Computed values

HISS gives Ni incorporated on the Si sublattice (10-fold site) in Ir3RuSi2 (space group Pmc21) (6.25% Ni doping) a density of states within about 0.4 eV of the Fermi energy of 0.323 states/eV per atom.